Calculated properties

Compound	Case	Method	Remark	Result
the reaction CH3CH(CH3)OH* → CH3CH(CH2)OH* + H* on Ru(0001) precovered with 4.9 C2H5 per nm²	1.02 nm² cell	r2SCAN+rVV10//rev-vdW-DF2	the same calculation in rev-vdW-DF2 missed its lab check on clean surfaces' barriers; the layer has a lower arrangement that the search missed; the search may have missed a lower arrangement of the layer; any barrier to entering the layer is left out	Ea,app (from the gas-phase reactant) 0.07 eV
decomposition of surface-bound MoOF4 to surface-bound MoF4 and O on Mo(110) with 23.2 coadsorbed B atoms per nm²	supercell area of 1.12 nm²	RPBE//rev-vdW-DF2	DFT didn't follow the whole path	Ea,app (from the gas-phase reactant) 0.85 eV; transition-state destabilisation relative to the clean surface, both energies referenced to the gas (positive = less stable) 2.76 eV
NbCl5* → NbCl4* + Cl* on Si-terminated NbSi2(10-12) with 7.8 Cl nm⁻² preadsorbed	supercell area of 1.53 nm²	RPBE//rev-vdW-DF2	the layer has a lower arrangement that the search missed; the saddle has no imaginary mode on a rigid slab; the surface itself rearranges; the layer rearranges into a higher form than its reference, and a lower one may exist	Ea,app (from the gas-phase reactant) 5.21 eV
the reaction SiH3Cl* → SiH2Cl* + H* on Si-terminated tetragonal MoSi2(112) precovered with 16.9 F per nm²	1.24 nm² cell	r2SCAN+rVV10//rev-vdW-DF2	the same calculation in rev-vdW-DF2 missed its lab check on clean surfaces' barriers; the layer has a lower arrangement that the search missed; the surface itself rearranges; the layer rearranges into a higher form than its reference, and a lower one may exist; may include a further rebuilding of the surface	Ea,app (from the gas-phase reactant) 1.30 eV
reaction CH4* → CH3* + H* on Si-terminated MnP-type RhSi(011) (axes b < a < c) precovered with 8.8 CH3 per nm²	supercell area of 1.58 nm²	RPBE//rev-vdW-DF2	the layer has a lower arrangement that the search missed; the barrier may be too high, as the path starts above the reactants' lowest state; counts from the reactant's rearranged layer; the top may be too high, as its layer is in a higher form than the reactant's; the search may have missed a lower arrangement of the layer; the barrier may be too low, as DFT didn't follow the whole path	Ea,app (from the gas-phase reactant) 2.76 eV; transition-state destabilisation relative to the clean surface, both energies referenced to the gas (positive = less stable) 1.33 eV
the reaction Rh(C2H4)2(Cp)* → Rh(C2H4)(Cp)* + C2H4* on Rh(211) precovered with 1.7 (Cp) per nm²	1.78 nm² cell	rev-vdW-DF2	this method missed its lab check on clean surfaces' barriers; the layer rearranges into a higher form than its reference, and a lower one may exist; the search may have missed a lower arrangement of the layer	Ea,app (from the gas-phase reactant) -2.66 eV
WOCl4* dissociation into WOCl3* and Cl* on the Si-terminated (112) surface of tetragonal WSi2 with 5.6 preadsorbed I atoms per nm²	supercell area of 1.24 nm²	optB88-vdW//rev-vdW-DF2	the same calculation in rev-vdW-DF2 missed its lab check on clean surfaces' barriers; the layer has a lower arrangement that the search missed; the barrier may be too high, as the path starts above the reactants' lowest state; the saddle has no imaginary mode on a rigid slab; the surface itself rearranges; the layer rearranges into a higher form than its reference, and a lower one may exist; may include a further rebuilding of the surface; any barrier to entering the layer is left out	Ea,app (from the gas-phase reactant) -0.01 eV
TiF4* → TiF3* + F* on the Al-terminated Al3Ti(110) surface with 7.1 CH3/nm² preadsorbed	supercell area of 1.4 nm²	rev-vdW-DF2	this method missed its lab check on clean surfaces' barriers; the layer has a lower arrangement that the search missed; counts from the reactant's rearranged layer; the top may be too high, as its layer is in a higher form than the reactant's; the search may have missed a lower arrangement of the layer; the layer is metastable	Ea,app (from the gas-phase reactant) -0.21 eV; transition-state destabilisation relative to the clean surface, both energies referenced to the gas (positive = less stable) 1.10 eV